rutile GeO$_{2}$ (#136)
functional: DFT-PBEsol
remark: doubtful: two programs disagree under PBEsol
relative energy vs. the C2/m polymorph: -134.0 meV/atom

Cs3RhF6 (R-3)
functional: TM
remark: doubtful: it includes the strain energy of another functional's geometry
relative energy vs. the C2/m polymorph: 0.51 meV/atom